* SrFI/CdPSe3 bilayer: HSE06 with r2SCAN's spin-orbit shift calculated bandgap of CdPSe3 2.37 eV, calculated bandgap of SrFI 5.42 eV
* YOBr on PtTe2: HSE06 with r2SCAN's spin-orbit shift calculated bandgap of PtTe2 0.646 eV, calculated bandgap of YOBr 5.89 eV
* HfS2 on ZrSe2: HSE06 with r2SCAN's spin-orbit shift calculated bandgap of ZrSe2 1.08 eV, calculated bandgap of HfS2 2.01 eV
* HfSeS/HfS2 bilayer: HSE06 with r2SCAN's spin-orbit shift calculated bandgap of HfS2 2.01 eV, calculated bandgap of HfSeS 1.41 eV
* Cu2WS4/MoS2 bilayer: HSE06 with r2SCAN's spin-orbit shift calculated bandgap of MoS2 2.07 eV, calculated bandgap of Cu2WS4 2.48 eV
* HfNBr/In2Se3-tet bilayer: HSE06 with r2SCAN's spin-orbit shift calculated bandgap of In2Se3-tet 1.50 eV, calculated bandgap of HfNBr 2.97 eV
* BiITe/MoTe2 bilayer: HSE06 with r2SCAN's spin-orbit shift calculated bandgap of MoTe2 1.37 eV, calculated bandgap of BiITe 1.17 eV
* MgPSe3 on WSe2: HSE06 with r2SCAN's spin-orbit shift calculated bandgap of WSe2 1.72 eV, calculated bandgap of MgPSe3 3.04 eV